Calculated properties

DFT (r2SCAN) run on Ruddlesden-Popper K3Zn2F7 finished: density = 3.66 g/cm3, formation energy with respect to competing phases = -1 meV/atom, cohesion energy = 3.83 eV atom⁻¹
DFT (r2SCAN) run on rhombohedral CdSnO3 finished: density = 7.13 g/cm3, formation energy with respect to competing phases = 1 meV/atom, cohesion energy = 4.21 eV atom⁻¹ [measured: CdSnO3 (perovskite type, Pnma): density = 7.615 g/cm³ (X-ray cell volume)]
r2SCAN+rVV10 run on LiGaGeSe4 in No. 82 finished: density = 4.59 g/cm3, cohesion energy = 3.48 eV atom⁻¹
hybrid DFT (HSE06) run on BaInSn in No. 186 finished: density = 5.81 g/cm3
DFT (PBEsol) run on CaCu2Si in No. 194 finished: density = 4.66 g/cm3, electronic density of states at the Fermi level N(EF) = 0.34 per eV per atom
DFT (PBEsol) run on TcRh3 in No. 194 finished: density = 12.39 g/cm3, electronic density of states at the Fermi level N(EF) = 1.01 per eV per atom
r2SCAN+rVV10 run on BaIn2O4 in No. 227 finished: density = 6.43 g/cm3, formation energy with respect to competing phases = 85 meV/atom, cohesion energy = 4.86 eV atom⁻¹
DFT (r2SCAN) run on Zn4SbPBr2 in No. 82 finished: density = 4.59 g/cm3, formation energy with respect to competing phases = 44 meV/atom, cohesion energy = 2.27 eV atom⁻¹